When the band of the antisymmetric Si-H stretch of SiH2 bonded to Cl and Si (one mode per cell) at the reacting site after the step SiH2Cl2(g) → SiH2Cl* + Cl* (at two neighbouring top atoms (bare Si and bare Si)) on otherwise H-passivated (111) surface of Si (1.2 nm² per periodic cell) is calculated with GGA-PBEsol (remark: not checked against measurements; the product may have lower forms), the IIR per cell (E ⊥ surface) is 1.3 km/mol.